Computed values

Cu2HgSnTe4 [#121], Ge_Hg, sublattice concentration 1/4 by MACE-MPA-0 (machine-learned potential) → energy of substitution 0.74 eV
Mg7In2Ga2 (100) surface [#12], 3.4 Å thick layer by GGA-PBEsol → E_surf 0.84 J/m^2
Cd2HgS3 (100) surface [#36], 12.4 Å thick layer by HSE06 → theoretical direct gap E_g,dir 2.152 eV
Ta5Ru6Ni [#71] by r²SCAN → cell length a 4.292 Å, lattice parameter b 6.617 Å, cell parameter along the c axis 12.85 Å, mass density 14.29 g/cm3, mean nearest-neighbor separation 2.637 Å, minimum nearest-neighbour distance 2.589 Å
CsUTiTe5 [#51], H_i^{0}, 32-atom simulation cell by r²SCAN → electronic DOS in a window of about ±0.4 eV centered on the Fermi energy 0.389 states/eV per atom, spin polarisation in the vicinity of the Fermi level 51.96 %, total spin magnetic moment of the cell 9.186 Bohr magnetons, highest spin magnetic moment among all atomic sites 2.170 Bohr magnetons
Ca3FeO4 [#221] by rSCAN (remark: doubtful: it includes the strain energy of another functional's geometry) → formation energy -2.66 eV atom⁻¹
V3Ru [#225] by HSE06 → theoretical E_gap 0.00 eV
KCNSe [Pbcm] by GGA-PBEsol → formation energy -0.29 eV atom⁻¹